Computed values

| Compound | System | Functional | Remark | Electron Schottky barrier shift (positive if the effective work function rises) [eV] |
|---|---|---|---|---|
| Y on Hf's site in a stack of monoclinic HfO2(010) between Mo(110) electrodes | 2.6 Å from the electrode's outer plane at interface 1, at a site bonded to 1 Mo + 5 O, 9.4×10¹³ per cm² | r2SCAN | one site in one model; only its sign was checked against measurements | 0.09 |